DFT results

At the PET-MAD-S 1.6 (machine-learned potential) level, FrAgCu2S2 (space group C2/c) (C2/c order) (remark: doubtful: it relaxed to a cell whose proportions differ from the given one's by over 8%) shows a formation energy per atom of -0.56 eV/atom. According to PBEsol, Ta3Si5Ge (space group C2) (remark: without LO-TO splitting) has a highest-frequency Γ mode without LO–TO splitting of 407 cm-1. At the WC level, Fe7Ni (space group Cmmm) shows an electronic DOS in a window of about ±0.2 eV centered on the Fermi energy of 1.011 states/eV per atom, a degree of spin polarisation around EF of 20.49 % and a max. atomic spin moment ms of 2.326 Bohr magnetons. At the HSE06 level, FePd7 (space group I4/mmm) shows a formation energy per atom of -0.24 eV/atom. According to PBEsol, tetragonal tungstic oxide (space group P4/ncc) (+1.5% uniaxial deformation along [001]) (remark: doubtful: the reference from which the result counts may be unsound) has a mean lateral strain ε_lat of -1.502 %. According to optB88-vdW, YCu (space group Cmcm) has an electronic DOS in a window of about ±0.2 eV centered on the Fermi energy of 0.859 states/eV per atom and a Fermi velocity averaged over the Fermi surface of 3.126 10⁵ m/s. At the HSE06 level, Pb3SSe3Zn (space group Cm) shows an average distance from the Zn site to its 6 nearest neighbors of 2.894 Å. According to PBEsol, cubic bismuth pyrostannate (-2% uniaxial deformation along [110]) has a mean atomic volume of 13.5 A^3/atom. At the HISS level, AlBa3GeSn2 (space group Imm2) (-4.5% uniaxial deformation along [100]) shows a mean atomic volume of 33.9 A^3/atom. At the HSE06 level, IrPd (space group I41/amd) (in the unit cell of IrNi) shows a calculated band-gap energy of 0.00 eV. According to PBEsol, Li2MgS4Si (space group I-42m) (remark: doubtful) has an electron effective mass of 0.53 m_e. According to HISS, scandium monotelluride (space group P63/mmc) (+1.5% biaxial strain parallel to (10-10), zero out-of-plane strain) (remark: doubtful: the k-mesh, or the interpolation on it, may be too coarse) has an electronic DOS in a window of about ±0.2 eV centered on the Fermi energy of 0.447 states/eV per atom. At the r2SCAN-L level, La3IrNi2Pb3 (space group P-62m) (-2.25% biaxial strain in the (0001) plane, other dimensions held) shows a calculated band-gap energy of 0.00 eV. At the HSE06 level, F5K (space group I41/amd) (remark: doubtful) shows an orientationally averaged effective hole mass (harmonic average) of 0.470 m_e. According to r2SCAN, Ge3Ti4V (space group I4/mcm) (-2.4% uniaxial deformation along [110]) has a mean lateral strain ε_lat of 0.531 %. At the TM level, Bi2CaO6 (space group P-31m) (-1% (10-10) biaxial strain) shows an orientationally averaged effective hole mass (harmonic average) of 3.645 m_e. At the PET-OMat-S+D3(BJ) (machine-learned potential) level, Cl3Si (space group R-3) (P = 1.5 GPa) shows a mean atomic volume of 25.6 A^3/atom. According to HSE06, RbLi3Al4H4 (space group Pm) has a calculated band-gap energy of 0.53 eV. According to GFN1-xTB (tight binding), GeN8Si4Sn (space group Pm) (+0.5% uniaxial deformation along [100]) has an electron effective mass of 1.50 m_e. At the PBEsol+SOC level, thortveitite-type chromium(II) pyrophosphate shows a magnetization M of 0.73 μ_B/atom. At the optB86b-vdW level, boron iodide (space group P63/m) (P = 6 GPa) shows an orientationally averaged effective hole mass (harmonic average) of 0.564 m_e. At the PBEsol level, MnAu9Pt2 (space group P4/mmm) shows a mean atomic volume of 16.4 A^3/atom. At the evGW0@r2SCAN level, AsCl3 (space group R-3) (at 6 GPa) shows a calculated band-gap energy of 5.05 eV. According to PET-OMAD-S (machine-learned potential), Cd3MgSe3Te (space group Pmm2) (+1% (001) biaxial strain) has a mean atomic volume of 23.4 A^3/atom.